DFT results

According to PET-OMAD-S (machine-learned potential), Zn2Cd2TeSe3 [R3m] (remark: doubtful: the cell and its end members may not have kept one structure) has a formation energy referenced to the R3m phases of CdZnSe2 and CdZnTe2 of 1.031 meV/atom.